Calculated properties

According to r²SCAN+U, at the ground state's structure, Sr4Al6O13 (I-43m) has an estimated depth of Ce³⁺'s 5d level below the conduction band of -0.23 eV. At the PBEsol, at the ground state's structure level, ClO4Y3 (Cmcm) shows an estimated depth of Ce³⁺'s 5d level below the conduction band of 0.17 eV. At the r²SCAN+U, at the ground state's structure level, strontium lanthanum tin oxide (SrLa2SnO6) (R-3) shows an estimated depth of Ce³⁺'s 5d level below the conduction band of 0.15 eV. At the PBEsol, at the ground state's structure level, yttrium zinc sulfide (Y2ZnS4) (Pnma) shows an estimated depth of Ce³⁺'s 5d level below the conduction band of 0.42 eV.